Simulation summary

formula & space group & case & theory & remark & result \\
\hline
Ba3Pt2O7 (barium platinum oxide) & Cc, #9 & (110) surface, top layer O (out of 4 O), then O & r2SCAN & - & work function 4.92 eV \\
calcium dioxide(100) & Pna21, #33 & top layer O, then Ca, from the bulk band edges & r2SCAN & - & ionisation energy 4.50 eV \\
chromium(IV) fluoride(100) & C2/c, #15 & top layer F, then F and CrF & r2SCAN+U+rVV10 & - & mean in-plane tensile surface stress 0.0 N/m \\
nickel(II) stannate & R3c, #161 & - & r2SCAN+U & - & magnetic moment 0.00 Bohr magnetons per atom \\
Hg2PBrCl & C2/m & - & r2SCAN+rVV10 with HSE06 band edges & - & p-type pinning level above the valence band edge 1.01 eV; n-type Fermi-level limit below the conduction band edge 0.36 eV \\
BiInTe2 (bismuth indium telluride) & R3m, #160 & Va_Bi, in the growth limit that most favours this defect & r2SCAN+rVV10 with HSE06 band edges & further charges may be stable; The perfect crystal gains by a distortion that a defect or a carrier set off in another calculation, so it is probably unstable at 0 K, and these numbers are for the undistorted form & formation energy in the 0 charge state with the Fermi level at the valence band maximum 0.00 eV; formation energy in the -1 charge state with the Fermi level at the valence band maximum 0.00 eV; formation energy in the -2 charge state with the Fermi level at the valence band maximum 0.01 eV; formation energy in the -3 charge state with the Fermi level at the valence band maximum 0.02 eV \\
carborundum & P63mc, #186 & H_i, in the growth limit that most favours this defect & r2SCAN with HSE06 band edges & - & formation energy in the +1 charge state with the Fermi level at the valence band maximum 1.31 eV; formation energy in the 0 charge state with the Fermi level at the valence band maximum 3.74 eV; formation energy in the -1 charge state with the Fermi level at the valence band maximum 5.03 eV \\
Sr4As2O & I4/mmm, #139 & Va_As & r2SCAN+rVV10 with HSE06 band edges & further charges may be stable & no. of unpaired electrons for defect charge +3 0.00; no. of unpaired electrons for defect charge +2 1; no. of unpaired electrons for defect charge +1 0.00 \\